Calculated properties

| Compound | Symmetry | Case | Theory | Result | observed |
|---|---|---|---|---|---|
| MgZnSiO4 | Pnma | (100) surface | r2SCAN meta-GGA | VBM depth below vacuum 6.47 eV | - |
| cubic Y2O3 | Ia-3 | - | r²SCAN+rVV10 | E_f -3.92 eV per atom | formation enthalpy -3.949 eV/atom (cubic, 298 K) |
| AuO2Y | #166 | - | r2SCAN meta-GGA | E_f -2.44 eV per atom | - |
| Al2MgN4Zr | #164 | - | r2SCAN meta-GGA | average volume per atom 11.2 A^3/atom | - |
| NiHfO3 | R3c | - | DFT (PBEsol) | modulus of rigidity 71 GPa; Young's modulus E 189 GPa | - |
| Hf16O48PdZn15 | #1 | - | HSE06 hybrid DFT | average volume per atom 11.7 A^3/atom | - |
| Cs5Cu2In2ReSe10 | #15 | - | r²SCAN+rVV10 | E_f -0.89 eV per atom | - |
| Hf2N3Rb | #164 | - | r2SCAN meta-GGA | net magnetic moment μ 0.00 Bohr magnetons per atom | - |